First-principles data

Crystal & Space group & Case & Method & Remark & Surface formation energy [J m⁻²] \\
\hline
Mn3TeO6 & R-3 & (10-11) surface & r2SCAN & - & 0.72 \\
SrGa2S4 & Fddd & (001) surface & r2SCAN & - & 0.53 \\
(001)-oriented lanthanum oxytelluride surface & I4/mmm, no. 139 & - & r2SCAN & - & 0.70 \\
KMg5Ga3 & Cmcm & (021) surface & r2SCAN & perhaps lowered by a distortion & 0.55 \\
(121)-oriented LiPbInO4 surface & Imma, no. 74 & - & r2SCAN & may be polar & 1.08 \\
(11-20)-oriented MgTi2O4 surface & R3m, no. 160 & - & r2SCAN & - & 1.58 \\
(010)-oriented Cu2ZnGeSe2S2 surface & Pmn21, no. 31 & - & r2SCAN & - & 0.21 \\
(01-15)-oriented Dy2Hg3 surface & R-3m, no. 166 & - & r2SCAN & - & 0.87 \\
(312)-oriented MnCo2Ga4 surface & P4/mmm, no. 123 & - & r2SCAN & - & 1.56 \\
(100)-oriented LiSiBO4 surface & I-4, no. 82 & - & r2SCAN+rVV10 & - & 1.39 \\
LiNi2Si & Fm-3m & (110) surface, no spin & r2SCAN & - & 1.41 \\
Na6CdCl8 & Fm-3m & (100) surface & r2SCAN & - & 0.20 \\
(11-21)-oriented Hf2TaB6 surface & P6/mmm, no. 191 & - & r2SCAN & - & 2.49 \\
(110)-oriented AgCuHgGeTe4 surface & I-4, no. 82 & - & r2SCAN+rVV10 & - & 0.48 \\
cubic perovskite BaNbO3 & Pm-3m & (210) surface & r2SCAN & - & 1.46 \\
(111)-oriented Sr5Ag2O8 surface & I4/mmm, no. 139 & - & r2SCAN & - & 1.07 \\
(100)-oriented pseudowollastonite-type strontium metasilicate surface & - & - & r2SCAN+rVV10 & - & 1.00 \\
HoCd3Pb & Cmmm & (111) surface & r2SCAN & - & 0.80 \\
Y2Ti2O5S2 & I4/mmm & (001) surface & r2SCAN & - & 0.33 \\
(11-20)-oriented CaAg2Zn3 surface & P6/mmm, no. 191 & - & r2SCAN & - & 0.96 \\
(101)-oriented Nb5Bi surface & P42/mmc, no. 131 & - & r2SCAN & - & 1.95 \\
(01-15)-oriented Zr3TiN4 surface & R-3m, no. 166 & - & PBEsol & - & 1.98 \\
(001)-oriented orthorhombic strontium zirconate surface & Pnma, no. 62 & - & r2SCAN+rVV10 & - & 1.50 \\
Pd2Te & Cmc21 & (131) surface & r2SCAN & - & 0.55 \\